1. tetragonal YInBi₂ [P4/mmm]: OFR2 (remark: doubtful: it includes the strain energy of another functional's geometry) formation energy -0.45 eV/atom